First-principles data

Formula & Space group & Case & Functional & Remark & Conduction-band effective mass [m₀] \\
\hline
Al3 As5 Ga1 In3 P2 & Cm & - & DFT (PBEsol) & - & 0.07 \\
Ba2 O8 Sr4 Ti1 & I4/mmm & - & r2SCAN meta-GGA & - & 0.60 \\
Ga2 S1 Se1 & Imm2 & atomically thin sheet, 2-layer slab & r²SCAN+D3(BJ) & doubtful & 0.37 \\
neptunyl fluoride (NpO$_2$F$_2$) & R$\bar{3}$m & atomically thin sheet, 2-layer slab & HISS & - & 6.51 \\
Br6 Ca2 Hg1 & C2/m & atomically thin sheet, 2-layer slab & r²SCAN+D3(BJ)-ATM & - & 0.59 \\
Cd4O2SeS & I-4 & - & HSE06 hybrid DFT & - & 0.13 \\
Hg1 Mg2 Se2 Te1 & Cmc2$_1$ & - & GLLB-SC & doubtful & 0.21 \\
S1 Se1 Zr1 & P2/m & - & HISS & - & 0.51 \\
As4 La1 Lu1 Na6 & C2/m & - & PBEsol+D3(BJ) & doubtful & 0.15 \\
Li3PTe4 & Pmn21 & - & DFT (PBEsol) & doubtful & 0.60 \\
Fr5Cl2I3 & C2/m & - & SOGGA & - & 0.31 \\
Sb1 Sc1 Se3 & P2$_1$/m & - & BEEF-vdW & - & 0.68 \\
Cd3 Mg1 O8 Sn2 & Pm & - & DFT (PBEsol) & - & 0.18 \\
Zn2MgCdS3Se & Pm & - & DFT (PBEsol) & - & 0.16 \\
Cd3 Hg2 S2 Se4 Zn1 & P1 & - & r2SCAN meta-GGA & - & 0.07 \\
Ga3 In3 Se1 Te5 & Cm & - & HISS & - & 0.23 \\
Bi2Sb2STe5 & Cm & sheet, 2 layers & rev-vdW-DF2 & - & 0.09 \\
Sr2BiSbO6 & R3 & - & EV93 & - & 1.02 \\
Ba3 Ca1 Se3 Te1 & Amm2 & - & HSE06 hybrid DFT & doubtful & 0.40 \\
Ra1 S3 Sr2 & P$\bar{3}$m1 & - & r²SCAN+SOC & - & 0.44 \\
Al1 Cl6 Fr2 Na1 & Fm$\bar{3}$m & - & r²SCAN+rVV10 & - & 0.42 \\
Cd3 S1 Se1 Te1 & Cc & - & r2SCAN meta-GGA & - & 0.11 \\
S4 Sn1 Te1 & Pmn2$_1$ & atomically thin sheet, 4-layer slab & TASK & doubtful & 0.36 \\
Ag1 C2 Na1 & P4/mmm & - & r2SCAN meta-GGA & - & 0.36 \\